First-principles data

Sr2Au3P [No. 69] by r²SCAN -> intraband plasma frequency 3.18 eV, √⟨v_F²⟩ 5.07 ×10⁵ m/s, ρ_0 × λ 30.3 ×10⁻¹⁶ Ω m², minimum plasma energy ħω_p 1.26 eV, largest principal plasma frequency 3.90 eV, resistivity × MFP along the best axis 20.4 ×10⁻¹⁶ Ω m²
SrEuAl3O7 [No. 35] by HSE06 -> calculated VBM–CBM gap 3.17 eV
Rb5KTe3 [No. 15] by r²SCAN+rVV10 -> V_zz at the K nucleus -0.087 ×10²¹ V/m², η_Q(K) 0.04, absolute value of eQV_zz/h at the potassium nucleus 0.126 MHz, frequency of the uppermost K NQR line 0.063 MHz
Pt2AuAl [No. 123] by r²SCAN -> real part of the dielectric constant at a wavelength of 633 nm -9.3, imaginary part of the relative permittivity at 633 nm 39
CsBa(BH4)3 [P21212] by r²SCAN -> n-type DOS effective mass 2.3 m_0, effective conduction band density of states (300 K) 8.5e+19 per cm³, energy separation between the two lowest conduction bands 0.00 eV, hole effective mass 2.8 m_0, DOS effective mass m*_DOS (holes) 7.6 m_0, effective density of states in the valence band at 300 K 5.3e+20 per cm³
Mg3Au4In4 [Immm] by r²SCAN -> spectral reflectance R(λ) at 450 nm 75 %, spectral reflectance R(λ) at 550 nm 80 %, spectral reflectance R(λ) at 633 nm 83 %, spectral reflectance R(λ) at 650 nm 83 %
TaAgAu4 [No. 123] by r²SCAN -> Ta 5d orbital occupancy per atom 4.1, band center ε_5d − E_F of occupied Ta states -2.69 eV, Ag 4d orbital occupancy per atom 9.9, band center ε_4d − E_F of occupied Ag states -4.56 eV, Au 5d orbital occupancy per atom 9.7, band center ε_5d − E_F of occupied Au states -4.67 eV
CsMnScSe3 [Cmcm] by r²SCAN+rVV10 -> hole effective mass along the b axis 2.3 m_0, effective hole mass along the crystallographic c axis 4.8 m_0, m_h* (∥ a) 8.5 m_0
WNi6Al [No. 123] by r²SCAN -> V_zz at the W nucleus 5.60 ×10²¹ V/m², η_Q(W) 0.00, V_zz at the Al nucleus 0.06 ×10²¹ V/m², η_Q(Al) 0.00, absolute value of eQV_zz/h at the aluminum nucleus 0.202 MHz, frequency of the uppermost Al NQR line 0.060 MHz
trititanium pentoxide [No. 13] by r²SCAN+U -> stiffness coefficient c46 -1.1 GPa
Ti4NiZn5 [No. 123] by r²SCAN -> Ti-3d N(E_F) per eV per Ti atom 0.88, Ni-3d N(E_F) per eV per Ni atom 0.68, Zn-3d N(E_F) per eV per Zn atom 0.016
Ba2SrAg6 [No. 191] by r²SCAN -> spectral reflectance R(λ) at 450 nm 54 %, spectral reflectance R(λ) at 550 nm 61 %, spectral reflectance R(λ) at 633 nm 60 %, spectral reflectance R(λ) at 650 nm 60 %
C8H14F3PS [No. 2] by r²SCAN+rVV10 shifted to the HSE06 gap -> direct optical absorption onset E_onset at 1 μm⁻¹ 5.28 eV, calculated energy difference ΔE (absorption onset minus band gap) 0.04 eV, direct optical absorption onset E_onset at 10 μm⁻¹ 5.46 eV, direct-transition absorption coefficient α(589 nm) 0.00 per μm, η_max of an ideal 0.5 μm thick solar cell (direct transitions only) 0.0 %
Ra2Au [Pnnm] by r²SCAN -> light transmittance τ_v of a 10 nm layer 44 %, hyperbolic bandwidth 0.00 eV, average interband contribution to Im(ε) in the 800–2500 nm range 24
Y8PdCu2 [No. 12] by r²SCAN -> stiffness coefficient c11 72.8 GPa, stiffness coefficient c12 36.6 GPa, stiffness coefficient c13 45.9 GPa, stiffness coefficient c22 85.4 GPa, stiffness coefficient c23 38.1 GPa, stiffness coefficient c33 81.1 GPa
CuAu2ZnGa [P21/m] by r²SCAN -> Cu 3d orbital occupancy per atom 9.8, band center ε_3d − E_F of occupied Cu states -3.04 eV, Au 5d orbital occupancy per atom 9.7, band center ε_5d − E_F of occupied Au states -5.44 eV, Zn 3d orbital occupancy per atom 10, band center ε_3d − E_F of occupied Zn states -8.01 eV
Ca2Ni4ZnAs3 [No. 115] by r²SCAN -> σ_abs/V for a small spherical nanoparticle in water at λ = 400–700 nm 29 μm²/μm³, σ_abs/V for a small spherical nanoparticle in water at λ = 700–1350 nm 7.0 μm²/μm³
Mn3Rh4Ge [No. 139] by r²SCAN -> shear modulus μ 93.1 GPa, modulus of elasticity 239 GPa, Poisson ratio (ν) 0.28, D_calc 9.73 g/cc, bulk modulus B 185 GPa, elastic anisotropy index Aᵁ 0.12
Cs3LaPu2Te6 [No. 12] by HSE06 -> calculated lowest direct bandgap 2.17 eV
NaLaOsH6 [No. 216] by HSE06 -> calculated VBM–CBM gap 3.73 eV
SrRh6SiAs3 [P-6m2] by r²SCAN -> E_f -0.79 eV atom⁻¹
Mg5Pd2AuIn2 [No. 127] by r²SCAN -> g(E_F) 0.33 per eV per atom
perovskite gadolinium indate by r²SCAN -> E_f -2.77 eV atom⁻¹
CaAgSn2 [No. 139] by r²SCAN -> intraband plasma frequency 4.09 eV, √⟨v_F²⟩ 7.51 ×10⁵ m/s, ρ_0 × λ 23.5 ×10⁻¹⁶ Ω m², minimum plasma energy ħω_p 4.04 eV, largest principal plasma frequency 4.18 eV, resistivity × MFP along the best axis 21.5 ×10⁻¹⁶ Ω m²